formula; system; theory; remark; result
amorphous SiO2 surface bearing 4.1 OH groups per nm²; reaction OH* + triazole → C2H2N3* + H2O (triazole = 1,2,4-triazole), 1.45 nm² cell; r2SCAN+rVV10; "not checked against measurements; one patch of a glass that a learned potential made; the slab has a lower form"; "adsorbed-product state energy with respect to the isolated reactants -0.23 eV; reaction energy including product desorption, relative to the separated reactants 0.50 eV; net reaction energy with reactants and products at infinite separation and the surface annealed 0.29 eV; product desorption energy 0.73 eV"
clean Ge(001) 2×1; reaction Si (adatom) + Ge (top layer) → Si (top layer) + Ge (adatom) (an adatom's exchange into the top layer), 2.56 nm² cell; HSE06-D3(BJ)//r2SCAN+rVV10; not checked against measurements; "energy of reaction -0.15 eV; ΔE_r to the product at the lowest-energy site found -0.28 eV"
IrCl* → Ir* + Cl* step on the mixed Al–Ir-terminated IrAl(110) slab; -; optB88-vdW//rev-vdW-DF2; this method puts whole depositions too far uphill; reaction energy with each species adsorbed separately 0.54 eV
dissociation of adsorbed N2H4 into 2 adsorbed NH2 on Mo(110) at a F precoverage of 7.1 nm⁻²; 1.12 nm² cell; r2SCAN+rVV10//rev-vdW-DF2; "not checked against measurements; the layer rearranges into a higher form than its reference, and a lower one may exist"; reaction energy with each species adsorbed separately -2.29 eV
the reaction Ni(cyclo[CCHCHCHCH])(Cp)* → Ni(Cp)* + cyclo[CCHCHCHCH]* on Ni/Si-terminated NiSi(111); -; rev-vdW-DF2; this method puts whole depositions too far uphill; reaction energy with each species adsorbed separately -0.51 eV
Ta2O5 in the amorphous state; reaction Ta-O + HF → Ta-F + H-O of one molecule with one Ta-O bond, at one 1.9 Å bond picked as typical, with the attacked Ta bonded to 6 O, and the leaving O to 3 Ta at angles of 125° and 140° to the bond; rev-vdW-DF2 on r2SCAN+rVV10 geometries; "the same calculation in r2SCAN+rVV10 missed its lab check on reaction energies; a learned potential made the glass; the search is unsure in glasses with a metal; the molecule splits at another bond first; the attacked bond doesn't fully break"; reaction energy relative to the gas-phase molecule and the pristine glass (negative = exothermic) 0.54 eV
the reaction Ni(iPr-amd)2* → Ni(CH3CH(CH3)NC(CH3)NC(CH3)CH3)(iPr-amd)* + H* on Al/Ni-terminated NiAl(110); iPr-amd: N,N'-diisopropylacetamidinate; r2SCAN+rVV10//rev-vdW-DF2; this method puts whole depositions too far uphill; reaction energy with each species adsorbed separately -0.69 eV
amorphous Si3N4 film surface with NH2 and NH site densities of 4.3 and 4.3 nm⁻², respectively; "reaction [C5H7O2]* + Mo(C6H6)2 → [C5H7O2]Mo(C6H6)* + C6H6 at a full inhibitor layer of acetylacetone (enol) (bound by Hacac + NH2* → C5H7O2* + NH3; 3.4 per nm²), 1.16 nm² cell"; r2SCAN+rVV10; "not checked against measurements; a structure isn't fully relaxed; its edge-sharing tetrahedra may be unusually reactive; one patch of a glass that a learned potential made; the slab has a lower form"; "adsorbed-product state energy with respect to the isolated reactants 0.69 eV; reaction energy including product desorption, relative to the separated reactants 1.18 eV"
cyclo[C(CHCH3)CHCHCHCH]* → cyclo[C(CHCH2)CHCHCHCH]* + H* on Si-terminated IrSi(011) (b < a < c); -; RPBE//rev-vdW-DF2; not checked against measurements; reaction energy with each species adsorbed separately 0.51 eV
amorphous Al2O3 surface bearing 7.2 OH groups per nm²; "reaction O-H* + Ru(EtCp)2 → O-Ru(EtCp)* + EtCpH (Ru(EtCp)2 = bis(ethylcyclopentadienyl)ruthenium) at a full inhibitor layer of acetylacetone (enol) (bound by Hacac + OH* → C5H7O2* + H2O; 3.6 per nm²), less one molecule per cell,, 1.11 nm² cell"; r2SCAN+rVV10; "not checked against measurements; one patch of a glass that a learned potential made; the separated products may be too high; the slab has a lower form"; reaction energy including product desorption, relative to the separated reactants 2.77 eV
the reaction Si2H6* → SiH3SiH2* + H* on Si-terminated hexagonal MoSi2(10-11); -; rev-vdW-DF2; "not checked against measurements; a bond is so stretched that an adsorbate may be little more than its pieces"; reaction energy with each species adsorbed separately -1.16 eV
reaction cyclo[CH2CH2CH2CHCHCH]* → chd* + H* on Si-terminated Mo3Si(110); chd: 1,3-cyclohexadiene; rev-vdW-DF2; not checked against measurements; reaction energy with each species adsorbed separately 0.45 eV
the reaction CoF2* → CoF* + F* on Co/Si-terminated CoSi(100); -; optB88-vdW//rev-vdW-DF2; this method puts whole depositions too far uphill; reaction energy with each species adsorbed separately -0.53 eV
Ru(C2H5)(CO)2* dissociation into Ru(C2H5)(CO)* and CO* on Ru(10-15); -; r2SCAN+rVV10//rev-vdW-DF2; this method puts whole depositions too far uphill; reaction energy with each species adsorbed separately -0.26 eV
cyclo[C(CHC)CHCHCHCH](ads) → cyclo[C(CHC)CCHCHCH](ads) + H(ads) over Al-terminated RuAl (100); -; optB88-vdW//rev-vdW-DF2; not checked against measurements; reaction energy with each species adsorbed separately 0.33 eV
otherwise clean Si(001)-2×1 with one P atom substituted at the nearest equivalent top-layer site that is not bonded to the site; "reaction SiH2* → SiH* + H* (decomposition of an adsorbed fragment; the group's H moves to a surface Si atom that is two bonds from its site) bridging the two atoms of one dimer (Si and Si), 2.36 nm² cell"; HSE06-D3(BJ)//r2SCAN+rVV10; not checked against measurements; energy of reaction -0.06 eV